Compound	System	Theory	Remark	Total energy gain from adding 2 free F atoms, charge state +2 throughout [eV]
regular Si-Si bond with added 2 F near the interface of SiO2 on Si0.75Ge0.25(001) strained to Si	1.5 Å from interface 1 on the Si0.75Ge0.25 side	r2SCAN	one site in one model; includes a wider rearrangement of the stack; not checked against measurements	10.45